First-principles data

Q: What does r2SCAN+U, scaled to measurement give for Cd<sub>3</sub>(CO<sub>3</sub>)(SeO<sub>3</sub>)(OH)<sub>2</sub> (#62)?
A: The Mn²⁺ emission energy (r2SCAN+U) is 1.83 eV.